Computed values

Crystal; Symmetry; Theory; Spin splitting ΔEVB [meV]; k-linear spin-splitting coefficient of the valence band [eV Å]; Spin-orbit-induced spin splitting in the conduction band [meV]; Conduction-band spin-splitting coefficient α [eV Å]
C10H20MgO12; P-1, No. 2; r²SCAN with spin–orbit coupling; 0.00; 0.00; 0.00; 0.00
ordered Cs0.25Rb0.75Br; Pm-3m, No. 221; r²SCAN with spin–orbit coupling; 0.00; 0.00; 0.00; 0.00
BaTeO4; Pbcn, No. 60; r²SCAN with spin–orbit coupling; 0.00; 0.00; 0.00; 0.00
K4Ru2OCl10; I4/mmm, No. 139; r²SCAN with spin–orbit coupling; 0.00; 0.00; 0.00; 0.00